{"formula": "Cs4BeSb2", "sg": "R-3m", "xc": "r2SCAN0", "calculated minimum direct band gap [eV]": 2.572}